Simulation summary

Sn3In in Pm-3m, neutral Sn vacancy, 32-atom cell, In-rich by PBE (remark: doubtful) → defect formation energy 0.04 eV
Pd5PtSi3(010) surface in Amm2, 11.1 Å film by r2SCAN → density of states within about 0.2 eV of the Fermi level 0.262 states/eV per atom
HfSiC2 in R3m by PET-OMAD-S (machine-learned potential) → energy of formation 0.00 eV/atom
AlGaIn2Sb3As in Pmm2 by PET-OMat-S (machine-learned potential) → shear modulus (Hill average) 23.64 GPa, Young's modulus (Hill average) 60.08 GPa, highest zone-centre vibration of the computed cell 292.9 cm⁻¹, energy of mixing from In2GaAlSb4 and In2GaAlAs4 in the Pmm2 structure 20.64 meV/atom, Poisson's ratio (Hill average) 0.271, Vickers hardness (empirical estimate) 3.570 GPa
W3SiC4 in P-43m by revPBE → energy of formation 0.44 eV/atom
Sn2Li7 in Cmmm, cadmium atom occupying a tin lattice site (Cd_Sn) (next to 14 Li), 1 in 8 by PBE (remark: doubtful: it includes the strain energy of another functional's geometry) → substitution energy 1.36 eV
NiBe4Si in F-43m, aluminum atom occupying a beryllium lattice site (Al_Be), 1 in 16 by RPBE (remark: doubtful: it includes the strain energy of another functional's geometry) → substitution energy 1.48 eV
face-centered cubic Ti(110) surface, 5.7 Å film by PBE → density of states within about 0.2 eV of the Fermi level 1.761 states/eV per atom